Calculated properties

r2SCAN+U run on Mg₂CoV₂O₈ in Cmce finished: r.m.s. amplitude of vibration of vanadium parallel to the a axis at 298 K = 0.065 Å, b-axis RMS displacement of V at 298 K = 0.059 Å, V c-axis RMS displacement at 298 K = 0.061 Å, r.m.s. amplitude of vibration of oxygen parallel to the a axis at 298 K = 0.079 Å, b-axis RMS displacement of O at 298 K = 0.079 Å, O c-axis RMS displacement at 298 K = 0.079 Å
r2SCAN+SOC run on NdZnSbO in P4/nmm (remark: The undoped crystal's own electrons and holes change the coefficient by 10 μV/K or more up to 10¹⁸ per cm³ at 300 K, up to 10¹⁹ at 600 K and up to 10²⁰ at 900 K, and the second set's often at heavier doping and lower temperature too. Those values, of which some even have their sign reversed, hang on the gap, and on giving electrons and holes the same relaxation time. r2SCAN usually makes a gap too narrow. In the DFT code and without spin-orbit coupling, HSE06 gives these bands a gap of 0.83 eV) finished: 300 K thermoelectric power (TEP) without doping = -143 μV/K, 600 K thermoelectric power (TEP) without doping = -89 μV/K, 900 K thermoelectric power (TEP) without doping = -49 μV/K
r²SCAN run on Hf5CuSb3 in P63/mcm finished: average second-order on-site IFC of Hf atoms = 157 N/m, average second-order on-site IFC of Cu atoms = 98 N/m, average second-order on-site IFC of Sb atoms = 163 N/m
r²SCAN run on Ca₂MgPd₂ in Immm finished: average second-order on-site IFC of Ca atoms = 60 N/m, average second-order on-site IFC of Mg atoms = 76 N/m, average second-order on-site IFC of Pd atoms = 64 N/m
r²SCAN run on La₄Zr₃O₁₂ in P1 (remark: signs depend on the cell's orientation) finished: d14 (SHG) = 0.35 pm/V, d23 (SHG) = 0.34 pm/V, d13 (SHG) = 0.10 pm/V, d32 (SHG) = -0.04 pm/V
HSE06+SOC run on PbSnTe₂ in R-3m, holes finished: absolute Seebeck coefficient S(T = 300 K) at doping level N = 1e+18 cm⁻³ = 191 μV/K, absolute Seebeck coefficient S(T = 300 K) at doping level N = 1e+19 cm⁻³ = 103 μV/K, absolute Seebeck coefficient S(T = 300 K) at doping level N = 1e+20 cm⁻³ = 103 μV/K, absolute Seebeck coefficient S(T = 300 K) at doping level N = 1e+21 cm⁻³ = 41 μV/K
r²SCAN run on LaZnPO in P4/nmm, at 300 K finished: v_median of heat carriers along the axis of smallest κ = 2.0 km/s, median τ of heat-carrying phonons along the direction of lowest κ = 40 ps
r²SCAN run on Cu₂Cr₃SnS₈ in R-3m, at T = 300 K (remark: metallic, and in good metals electrons carry most of the heat; the lattice part leaves out scattering by electrons, so may be too high) finished: a-axis lattice thermal conductivity = 12 W/mK, phonon thermal conductivity along b = 12 W/mK, κ_ph ∥ c = 13 W/mK